When a two-dimensional (2D) nanosheet of Si₃H (H → Br in the outermost H layer) is calculated with HSE06 hybrid DFT, the ionization energy is 5.9 eV.